Formula	Space group	Case	Method	Result
CrAuO2	R-3m	at 10 GPa	PBE0	computed bandgap 2.78 eV
Se1 Te7 Ti2 W2	#156	-	rev-vdW-DF2	average volume per atom 25.6 Å^3/atom